DFT results

cubic In2O3, N incorporated on the O sublattice, most stable configuration of each charge state by HSE06 (remark: not checked against measurements) => Ω_rel at q = 0 2.5 Å3
4H-SiC, Sc incorporated on the Si sublattice, most stable configuration of each charge state by HSE06 (remark: not checked against measurements) => V_rel (q = -1, E_F = VBM) 9.9 Å3, V_rel (q = -1, E_F = CBM) 9.5 Å3, biaxial strain coefficient of the formation energy ((001) plane, tensile strain positive) in charge state -1, Fermi energy at the valence-band maximum -270 meV/%, rate of change of formation energy with axial tensile strain, stress applied along [100] only, charge -1, electron chemical potential at the valence band maximum -107 meV/%
beta-Si3N4, Sb incorporated on the N sublattice, most stable configuration of each charge state by r2SCAN (remark: not checked against measurements) => V_rel (q = +2, E_F = VBM) 20.6 Å3, V_rel (q = +2, E_F = CBM) 25.2 Å3, biaxial strain coefficient of the formation energy ((001) plane, tensile strain positive) in charge state +2, Fermi energy at the valence-band maximum -852 meV/%, rate of change of formation energy with axial tensile strain, stress applied along [100] only, charge +2, electron chemical potential at the valence band maximum -246 meV/%
Ir in Fm-3m, C migration by the interstitial mechanism, at the highest saddle for diffusion in three dimensions, C next to 3 Ir by r2SCAN (remark: rough, from a coarse k-mesh) => relaxation volume 11.5 Å3
InGaZnO4 in P2/m, vacancy of O next to a vacancy of O, with its cations ordered, in its lowest form at each charge by HSE06 (remark: not checked against measurements) => V_rel (q = +2, E_F = VBM) 7.3 Å3, V_rel (q = +2, E_F = CBM) 14.7 Å3, biaxial strain coefficient of the formation energy ((001) plane, tensile strain positive) in charge state +2, Fermi energy at the valence-band maximum 199 meV/%, rate of change of formation energy with axial tensile strain, stress applied along [100] only, charge +2, electron chemical potential at the valence band maximum -38 meV/%
corundum (Al2O3), P incorporated on the Al sublattice, most stable configuration of each charge state by DD-r²SCAN (remark: not checked against measurements) => V_rel (q = +2, E_F = VBM) -2.2 Å3, V_rel (q = +2, E_F = CBM) 13.9 Å3, biaxial strain coefficient of the formation energy ((001) plane, tensile strain positive) in charge state +2, Fermi energy at the valence-band maximum 240 meV/%, rate of change of formation energy with axial tensile strain, stress applied along [100] only, charge +2, electron chemical potential at the valence band maximum 85 meV/%
alpha-quartz SiO2 in P3221, P incorporated on the Si sublattice, most stable configuration of each charge state by HSE06 (remark: not checked against measurements) => V_rel (q = +1, E_F = VBM) -13.5 Å3, V_rel (q = +1, E_F = CBM) 3.3 Å3, biaxial strain coefficient of the formation energy ((001) plane, tensile strain positive) in charge state +1, Fermi energy at the valence-band maximum 54 meV/%, dE_f/dε for uniaxial stress ∥ [100] (ε > 0 in tension, q = +1, E_F = E_VBM, min. over orientations) 14 meV/%, max. dE_f/dε over orientations (uniaxial stress ∥ [100], tensile ε > 0, q = +1, E_F = E_VBM) 32 meV/%
anatase TiO2 in I41/amd, Ge incorporated on the Ti sublattice, most stable configuration of each charge state by HSE06 (remark: not checked against measurements) => V_rel (q = +1, E_F = VBM) -0.3 Å3, V_rel (q = +1, E_F = CBM) -0.5 Å3
diamond cubic Si in Fd-3m, Cl on Si's site, in its lowest form at each charge by DD-r²SCAN => Ω_rel at q = 0 12.5 Å3, lowest (most negative or least positive) strain derivative of the formation energy among defect orientations, (001) biaxial tension, q = 0 -98 meV/%, largest (most positive or least negative) strain derivative of the formation energy among defect orientations, (001) biaxial tension, q = 0 -96 meV/%, dE_f/dε for uniaxial stress ∥ [110] (ε > 0 in tension, q = 0, min. over orientations) -64 meV/%, rate of change of the formation energy with uniaxial-stress tensile strain along [110], q = 0, highest value over orientations -28 meV/%
monoclinic HfO2 in P21/c, C on O's site next to C on O's site, in its lowest form at each charge by r2SCAN (remark: not checked against measurements) => V_rel (q = +1, E_F = VBM) 2.1 Å3, V_rel (q = +1, E_F = CBM) 2.9 Å3
TaSi2 in P6222, Cu incorporated on the Ta sublattice by r2SCAN => ΔV_rel, 243-site supercell -1.1 Å3, d_min(defect–Si) 2.44 angstrom, off-centre displacement of the Cu defect atom from its site 0.50 angstrom, QTAIM charge of the Cu defect atom 0.01 e
zinc-blende GaP in F-43m, N incorporated on the P sublattice, most stable configuration of each charge state by r2SCAN (remark: not checked against measurements) => Ω_rel at q = 0 -21.8 Å3, slope of the defect formation energy versus biaxial strain in the (001) plane (tensile positive) for charge state 0 137 meV/%, ∂E_form/∂ε for [110] uniaxial loading with free lateral relaxation, tensile strain positive, charge 0 67 meV/%